Calculated properties

decomposition of surface-bound CH₃CH₂CH₂C to surface-bound CH₃CH₂CHC and hydrogen adatom on Co(0001) by RPBE//rev-vdW-DF2 => activation barrier from the adsorbed reactant 0.72 eV
In on W's site in free-standing monolayer 2H-WSe2 by r2SCAN+rVV10 (remark: such values missed their lab check) => transition level above valence band (-1/-2) 1.88 eV, transition level below conduction band (-1/-2) -0.17 eV, transition level relative to the vacuum level (-1/-2) -3.47 eV
rutile TiO₂, (101) film clamped to the lattice of SnO2, space group Pc by DD-PBE0 on r2SCAN+rVV10 geometries (remark: not checked against measurements) => calculated band gap 3.43 eV
ZnO (zinc oxide), V_O-V_Zn associate, lowest-energy structure taken separately for each charge by DD-r2SCAN (remark: not checked against measurements) => transition level above valence band (+2/+1) 0.53 eV, pressure coefficient of the transition level's height above the valence band (+2/+1) -29 meV/GPa, pressure coefficient of the transition level's depth below the conduction band (+2/+1) 44 meV/GPa
amorphous SiO₂ with 4.1 OH per 100 Å² of surface, tetrakis(tert-butoxo)hafnium adsorbed on a full inhibitor layer of bis(dimethylamino)dimethylsilane (bound by SiMe2(NMe2)2 + H* → SiC4H12N* + C2H7N; 2.1 per nm²), 1.45 nm² of surface per supercell by transition-state theory on optB88-vdW//r2SCAN+rVV10 (remark: not checked against measurements; crowded by its periodic images; one patch of a glass that a learned potential made; the slab has a lower form; with estimated vibrations) => Arrhenius activation energy of molecular desorption (250 °C) 1.25 eV, log10 of the rate constant of molecular desorption in s⁻¹ (150 °C) 6.0, log10 of the rate constant of molecular desorption in s⁻¹ (250 °C) 8.8, log10 of the rate constant of molecular desorption in s⁻¹ (350 °C) 10.7
gas-phase reaction BH2(NMe2) → BH2 + NMe2 by a collision-limit estimate on PBE0-D3(BJ) (remark: not checked against measurements) => log10 of an upper bound on the high-pressure rate constant in s⁻¹ (200 °C) -40.2, log10 of an upper bound on the high-pressure rate constant in s⁻¹ (300 °C) -29.8, log10 of an upper bound on the high-pressure rate constant in s⁻¹ (400 °C) -22.4
substitutional Sn on one Al site 1.1 Å below the Al-terminated Al₃Ta(110) surface by r2SCAN+rVV10 on rescaled rev-vdW-DF2 geometries (remark: the same calculation in rev-vdW-DF2 missed its lab check on pure metals) => substitution energy (Sn taken from solid α-Sn, Al returned to solid Al) 0.73 eV, segregation energy (from the like site 4.0 Å deep, negative if this site is favored) -0.70 eV
TaSi2 (P6222) by r2SCAN meta-GGA (remark: not checked against measurements) => bulk ballistic conductance per area at 300 K (along [2-1-10]) 0.373 ×10¹⁵ S/m²
the reaction MoCp2* + H* → Mo(Cp)* + CpH* on Mo(111) by rev-vdW-DF2 (remark: the saddle is only one stage's, and another may be higher; DFT didn't follow the whole path) => Mo-C distance in the transition state (breaking bond) 3.23 Å, C-H distance in the transition state (forming bond) 1.21 Å, magnitude of the transition state's imaginary frequency (rigid slab) 265 cm-1, net Bader charge on the adsorbate in the transition state -1.26 e, zero-point correction to the forward barrier 0.00 eV
uncovered W(110) substrate, recoil ejection of W from the surface, outermost W atom (10 W–W bonds to the surface) given a recoil energy of 11.18 eV along the outward normal, 0.85 nm² cell, 0 K, single trajectory by r2SCAN molecular dynamics => force pulling the W back (at 159.03 fs) 1.24 eV/Å, force pulling the W back (at 207.03 fs) 0.56 eV/Å, force pulling the W back (at 261.03 fs) 0.24 eV/Å
an isolated pair of neutral Xe and Ba atoms, lowest electronic state found, spin-unrestricted by scalar-relativistic PBE0 (remark: unlike r2SCAN's) => net number of unpaired spins (0.35 Å apart) 0.00
the aqueous oxidation of the Si-Si bond of SiH-Si at a corner of a ten-atom cage cut from silicon and capped with H, as on a (111) face (a cluster model of silicon) by H2O2, 3 further explicit waters, etchant at 1 mol/L, one-step oxidation by ωB97M-V/C-PCM//B3LYP-D4 (remark: this method missed its lab check; the change with temperature is unreliable) => log10 of the Eyring rate per bond in s⁻¹ (80 °C, 1 mol/L of etchant) -8.0